Calculated properties

Within GLLB-SC, WMoSe$_{4}$ (P$\bar{6}$m2) (-1.2% isotropic strain within the (0001) plane) is found to have a hole eff. mass (directional harmonic avg.) of 0.975 m_e.
Mg2Zn3S5 (R3m) (+3% biaxial strain in the (0001) plane, other dimensions held) was studied in PBE, where its hole eff. mass (directional harmonic avg.) equals 0.536 m_e.
Sc2O3 (C2/m) (on the lattice of In2O3) was studied in PBEsol (remark: doubtful), where its hole eff. mass (directional harmonic avg.) equals 1.967 m_e.
PbBi$_{2}$TiO$_{6}$ (R3) (+2% isotropic strain within the (0001) plane) was studied in LDA, where its hole eff. mass (directional harmonic avg.) equals 0.898 m_e.
TiSiO$_{4}$ (Cmmm) was studied in LDA, where its hole eff. mass (directional harmonic avg.) equals 1.769 m_e.
Zr2N2S (P63/mmc) was studied in PBEsol, where its hole eff. mass (directional harmonic avg.) equals 0.453 m_e.
GaAl3N4 (Pm) (-2% uniaxial strain along [100]) was studied in PBE, where its hole eff. mass (directional harmonic avg.) equals 0.646 m_e, its strain energy equals 4.531 meV/atom and its σ (uniaxial, tension positive) equals -6.431 GPa.
Within LDA, LiCaP (P$\bar{6}$2m) (+1% isotropic strain within the (0001) plane) is found to have a hole eff. mass (directional harmonic avg.) of 0.309 m_e.